Calculated properties

* gaseous SiN, name: silicon mononitride: binary-encounter-Bethe (BEB) theory on G0W0 levels//ωB97X-D3(BJ) (remark: not checked against measurements) Maxwellian-averaged ionization rate coefficient at an electron temperature of 2 eV 1.8e-16 m³/s, Maxwellian-averaged ionization rate coefficient at an electron temperature of 3 eV 1.5e-15 m³/s, Maxwellian-averaged ionization rate coefficient at an electron temperature of 5 eV 9.1e-15 m³/s, Maxwellian-averaged ionization rate coefficient at an electron temperature of 10 eV 4.3e-14 m³/s
* gaseous Rh(EtCp), name: (ethylcyclopentadienyl)rhodium: binary-encounter-Bethe (BEB) theory on G0W0 levels//ωB97X-D3(BJ) (remark: not checked against measurements) Maxwellian-averaged ionization rate coefficient at an electron temperature of 2 eV 2.3e-15 m³/s, Maxwellian-averaged ionization rate coefficient at an electron temperature of 3 eV 1.2e-14 m³/s, Maxwellian-averaged ionization rate coefficient at an electron temperature of 5 eV 5.4e-14 m³/s, Maxwellian-averaged ionization rate coefficient at an electron temperature of 10 eV 2.2e-13 m³/s
* gaseous CH2FCF3, name: 1,1,1,2-tetrafluoroethane: binary-encounter-Bethe (BEB) theory on G0W0 levels//ωB97X-D3(BJ) (remark: not checked against measurements) Maxwellian-averaged ionization rate coefficient at an electron temperature of 2 eV 1.9e-17 m³/s, Maxwellian-averaged ionization rate coefficient at an electron temperature of 3 eV 3.3e-16 m³/s, Maxwellian-averaged ionization rate coefficient at an electron temperature of 5 eV 3.9e-15 m³/s, Maxwellian-averaged ionization rate coefficient at an electron temperature of 10 eV 3.3e-14 m³/s
* gaseous TeH(SiH3), name: hydrido(silyl)tellurium: binary-encounter-Bethe (BEB) theory on G0W0 levels//ωB97X-D3(BJ) (remark: not checked against measurements) Maxwellian-averaged ionization rate coefficient at an electron temperature of 2 eV 6.7e-16 m³/s, Maxwellian-averaged ionization rate coefficient at an electron temperature of 3 eV 4.4e-15 m³/s, Maxwellian-averaged ionization rate coefficient at an electron temperature of 5 eV 2.3e-14 m³/s, Maxwellian-averaged ionization rate coefficient at an electron temperature of 10 eV 9.9e-14 m³/s